[harmonic transition-state theory on RPBE//rev-vdW-DF2] MoI₃(ads) → MoI₂(ads) + I(ads) on Si-terminated Mo₅Si₃(110) (remark: close to its periodic image, so may depend on the cell's size; the barrier may be too low, as DFT didn't follow the whole path): log10(k_f/s⁻¹) at 200 °C = 8.1, log10(k_f/s⁻¹) at 300 °C = 8.8, log10(k_f/s⁻¹) at 400 °C = 9.3, log10(k_rev/s⁻¹) at 300 °C, per site at unit coverages = 5.9
[harmonic transition-state theory on rev-vdW-DF2] reaction Ru(chd)(CO)3* → Ru(chd)(CO)2* + CO* on Ru(0001) precovered with 3.8 CO per nm², 1.59 nm² cell, chd: 1,3-cyclohexadiene (remark: this method missed its lab check on clean surfaces' barriers; may be too fast, as any rise to the separated fragments isn't counted): log10(k_f/s⁻¹) at 200 °C = 12.2, log10(k_f/s⁻¹) at 300 °C = 12.5, log10(k_f/s⁻¹) at 400 °C = 12.7, log10 of the reactive sticking coefficient at 300 °C, neglecting site blocking by the layer = 0.0
[harmonic transition-state theory on r2SCAN+rVV10//rev-vdW-DF2] surface reaction Mo((CH₃)₃CN)2(NH₃)* → Mo((CH₃)₃CN)2* + NH₃* on β-Mo₂N(001) with mixed Mo/N termination (remark: the same calculation in rev-vdW-DF2 missed its lab check on barriers; the program warned about an electronic state): log10(k_f/s⁻¹) at 200 °C = 11.5, log10(k_f/s⁻¹) at 300 °C = 11.9, log10(k_f/s⁻¹) at 400 °C = 12.2, log10(k_rev/s⁻¹) at 300 °C, per site at unit coverages = 4.7
[harmonic transition-state theory on r2SCAN+rVV10//rev-vdW-DF2] hydrogen loss from adsorbed SiH₂C(CH₃)(NCH₃)₂ (SiH₂C(CH₃)(NCH₃)₂* → SiHC(CH₃)(NCH₃)₂* + H*) on the Ni/Si-terminated NiSi(010) slab with bulk axes b < a < c (remark: the same calculation in rev-vdW-DF2 missed its lab check on barriers): log10(k_f/s⁻¹) at 200 °C = 8.3, log10(k_f/s⁻¹) at 300 °C = 9.2, log10(k_f/s⁻¹) at 400 °C = 9.9, log10(k_rev/s⁻¹) at 300 °C, per site at unit coverages = 7.8
[harmonic transition-state theory on rev-vdW-DF2] CH₂CH(O)CCH* + O* → CHCCH(CH)O* + OH* on Rh(100) (remark: this method missed its lab check on barriers): log10(k_f/s⁻¹) at 200 °C, per site at unit coverages = 2.8, log10(k_f/s⁻¹) at 300 °C, per site at unit coverages = 4.5, log10(k_f/s⁻¹) at 400 °C, per site at unit coverages = 5.7, log10(k_rev/s⁻¹) at 300 °C, per site at unit coverages = 4.2
[harmonic transition-state theory on RPBE//rev-vdW-DF2] SiI₂CH₃(ads) → CH₃(ads) + SiI₂(ads) on Mo/Si-terminated t-MoSi₂(110): log10(k_f/s⁻¹) at 200 °C = -6.8, log10(k_f/s⁻¹) at 300 °C = -3.4, log10(k_f/s⁻¹) at 400 °C = -1.0, log10(k_rev/s⁻¹) at 300 °C, per site at unit coverages = 5.4
[harmonic transition-state theory on rev-vdW-DF2] Ni(CH₂CHCH₂)₂* → Ni(CH₂CHCH₂)(CH₂CHCH)* + H* on Al/Ni-terminated NiAl(110) with 5.3 preadsorbed C₂H₅ per nm², A = 0.94 nm² (remark: this method missed its lab check on clean surfaces' barriers; the layer has a lower arrangement that the search missed; the layer rearranges into a higher form than its reference, and a lower one may exist; may be too fast, as any rise to the separated fragments isn't counted): log10(k_f/s⁻¹) at 200 °C = -4.8, log10(k_f/s⁻¹) at 300 °C = -2.0, log10(k_f/s⁻¹) at 400 °C = 0.1, log10 of the reactive sticking coefficient at 300 °C, neglecting site blocking by the layer = -14.6
[harmonic transition-state theory on rev-vdW-DF2] reaction Cu(hfac)(cod)* → Cu(CF3C(O)CC(CF3)O)(cod)* + H* on Al-terminated θ-CuAl2(001) precovered with 21.9 Cu per nm², 1.83 nm² cell, cod: 1,5-cyclooctadiene, hfac: hexafluoroacetylacetonate (remark: this method missed its lab check on clean surfaces' barriers; the surface itself rearranges; the layer rearranges into a lower form than its reference; an adsorbed state may be short-lived; it may split as it lands; the barrier may be far too high, as the path may not begin at the reactant's lowest pose; counts from the reactant's rearranged layer; the top may be too high, as its layer is in a higher form than the reactant's; the layer is metastable; may be too fast, as any rise to the separated fragments isn't counted): log10(k_f/s⁻¹) at 200 °C = -1.4, log10(k_f/s⁻¹) at 300 °C = 0.9, log10(k_f/s⁻¹) at 400 °C = 2.6
[harmonic transition-state theory on optB88-vdW//rev-vdW-DF2] reaction Ir(C2H4)2(Cp)* → Ir(C2H4)(Cp)* + C2H4* on Ir(211) precovered with 5.5 H per nm², A = 1.82 nm² (remark: the same calculation in rev-vdW-DF2 missed its lab check on clean surfaces' barriers; an adsorbate's ring lies on the surface, and has nearly left its metal; may be too fast, as any rise to the separated fragments isn't counted): log10(k_f/s⁻¹) at 200 °C = 8.9, log10(k_f/s⁻¹) at 300 °C = 9.7, log10(k_f/s⁻¹) at 400 °C = 10.2
[harmonic transition-state theory on optB88-vdW//rev-vdW-DF2] AlH₃F + RuF₄ → RuHF₄ + AlH₂F reaction with all species adsorbed on Al/Ru-terminated RuAl(110) (remark: the same calculation in rev-vdW-DF2 missed its lab check on barriers; the path may rise further; only an estimate, as no saddle converged; further bonds break past the saddle): log10(k_f/s⁻¹) at 200 °C, per site at unit coverages = 8.2, log10(k_f/s⁻¹) at 300 °C, per site at unit coverages = 9.1, log10(k_f/s⁻¹) at 400 °C, per site at unit coverages = 9.7, log10(k_rev/s⁻¹) at 300 °C, per site at unit coverages = 8.6
[harmonic transition-state theory on optB88-vdW//rev-vdW-DF2] elementary step AlHI* → AlH* + I* on the Al/Cu-terminated η2-CuAl(001) surface, with cell axes ordered b < c < a (remark: the same calculation in rev-vdW-DF2 missed its lab check on barriers): log10(k_f/s⁻¹) at 200 °C = 9.7, log10(k_f/s⁻¹) at 300 °C = 10.2, log10(k_f/s⁻¹) at 400 °C = 10.5, log10(k_rev/s⁻¹) at 300 °C, per site at unit coverages = 8.0
[harmonic transition-state theory on RPBE//rev-vdW-DF2] surface reaction HCHO_ads → HCO_ads + H_ads on Mo(110) with 1.7 × 10¹⁴ cm⁻² of preadsorbed C₆H₆, A = 1.75 nm²: log10(k_f/s⁻¹) at 200 °C = 10.0, log10(k_f/s⁻¹) at 300 °C = 10.6, log10(k_f/s⁻¹) at 400 °C = 11.0, log10(k_rev/s⁻¹) at 300 °C, per site at unit coverages = 6.0
[harmonic transition-state theory on RPBE//rev-vdW-DF2] reaction Hf(HN(CH3)2)(N(CH3)2)CpN* → Hf(N(CH3)2)CpN* + HN(CH3)2* on Hf/N-terminated HfN(100) (remark: the barrier may be far too high, as the path may not begin at the reactant's lowest pose; no saddle, as the path falls straight to the products): log10(k_f/s⁻¹) at 200 °C = 8.6, log10(k_f/s⁻¹) at 300 °C = 9.4, log10(k_f/s⁻¹) at 400 °C = 10.0, log10(k_rev/s⁻¹) at 300 °C, per site at unit coverages = 3.1
[harmonic transition-state theory on r2SCAN+rVV10//rev-vdW-DF2] reaction Al(N(CH₃)₂)2(Cp)* → Al(N(CH₃)₂)(Cp)* + N(CH₃)₂* on Al-terminated Ni₂Al₃(101̄1) (remark: the same calculation in rev-vdW-DF2 missed its lab check on barriers; an adsorbate's ring lies on the surface, and has nearly left its metal): log10(k_f/s⁻¹) at 200 °C = 3.7, log10(k_f/s⁻¹) at 300 °C = 5.5, log10(k_f/s⁻¹) at 400 °C = 6.8
[harmonic transition-state theory on r2SCAN+rVV10//rev-vdW-DF2] CoCl₂ + SiI₃ → CoCl + SiClI₃ reaction with all species adsorbed on Co/Si-terminated CoSi₂(110) (remark: the same calculation in rev-vdW-DF2 missed its lab check on barriers; close to its periodic image, so may depend on the cell's size; only an estimate, as no saddle converged): log10(k_f/s⁻¹) at 200 °C, per site at unit coverages = 6.3, log10(k_f/s⁻¹) at 300 °C, per site at unit coverages = 7.5, log10(k_f/s⁻¹) at 400 °C, per site at unit coverages = 8.4, log10(k_rev/s⁻¹) at 300 °C, per site at unit coverages = 9.3
[harmonic transition-state theory on rev-vdW-DF2] the reaction Rh(CH2CHCH2)(CO)2* → Rh(CH2CHCH)(CO)2* + H* on Si-terminated MnP-type RhSi(011) (axes b < a < c) precovered with 12.6 Si per nm², 1.58 nm² cell (remark: this method missed its lab check on clean surfaces' barriers; an adsorbed state may be short-lived; the surface itself rearranges; the search may have missed a lower arrangement of the layer; may be too fast, as any rise to the separated fragments isn't counted): log10(k_f/s⁻¹) at 200 °C = 1.3, log10(k_f/s⁻¹) at 300 °C = 3.3, log10(k_f/s⁻¹) at 400 °C = 4.8
[harmonic transition-state theory on r2SCAN+rVV10//rev-vdW-DF2] the reaction CCHCHC(O)CCHCHC* → CCHCHCCCHCHC* + O* on Pt(111) (remark: the same calculation in rev-vdW-DF2 missed its lab check on barriers): log10(k_f/s⁻¹) at 200 °C = -3.6, log10(k_f/s⁻¹) at 300 °C = -0.6, log10(k_f/s⁻¹) at 400 °C = 1.4, log10(k_rev/s⁻¹) at 300 °C, per site at unit coverages = 2.4
[harmonic transition-state theory on rev-vdW-DF2] Al(CH₃)₂Cl* → Al(CH₃)Cl* + CH₃* on D0₂₃ ZrAl₃(110) (Al-terminated) (remark: this method missed its lab check on barriers; no saddle, as the path falls straight to the products): log10(k_f/s⁻¹) at 200 °C = 13.0, log10(k_f/s⁻¹) at 300 °C = 13.1, log10(k_f/s⁻¹) at 400 °C = 13.1, log10(k_rev/s⁻¹) at 300 °C, per site at unit coverages = 11.6, log10 of the fraction of gas-phase collisions with the surface that lead to reaction at 300 °C = 0.0
[harmonic transition-state theory on RPBE//rev-vdW-DF2] splitting of surface-bound CH₃CH₂CH₂ into surface-bound CH₃CHCH₂ and one hydrogen adatom on the silicon/titanium-terminated (131) face of C54 TiSi₂ (a-axis shortest, c-axis longest): log10(k_f/s⁻¹) at 200 °C = 8.1, log10(k_f/s⁻¹) at 300 °C = 9.2, log10(k_f/s⁻¹) at 400 °C = 9.9, log10(k_rev/s⁻¹) at 300 °C, per site at unit coverages = 10.9